DFT results

BaCuAs in I41md, (100) surface, 6.6 Å film / optPBE-vdW / work function 3.42 eV
Fe₅Pt₂Pd₂Ni in P4mm, (110)-oriented surface, film 5.6 angstroms in thickness / HSE / computed band gap 0.00 eV
Cu₄Si₂Te₅Se in P1 / PET-OMAD-S (machine-learned potential) / bulk modulus 60 GPa
Cd₆S₂Se₃Te in P31m / r²SCAN / computed band gap 1.28 eV
Sr2AgCu3Sb4 in P-4m2, neutral Cu vacancy (4-fold site), 30-atom cell / r²SCAN / density of states within about 0.4 eV of the Fermi level 0.348 states/eV per atom
Pd₆NiAu₂Sn₆ in P3m1, gallium substitutional on tin (Ga_Sn) (site 4 of 6), 1-in-18 replacement / r²SCAN / lattice constant a 4.403 Å / lattice constant c 16.73 Å / mean distance from the doped site to its 6 nearest neighbours 2.573 Å / change in volume per atom -0.997 %
Y₃ZnGa₂, (110) surface slab, about 10 Å thick, with aluminum in place of the outermost gallium / HSE (remark: doubtful: this k-mesh is coarse for a metal) / work function 3.55 eV
Al₆PAs₃Sb₂ in Pm, neutral antimony vacancy (V_Sb) (site 2 of 2), pure-element reservoirs, 24-atom supercell / GGA-PBEsol / defect formation energy 3.03 eV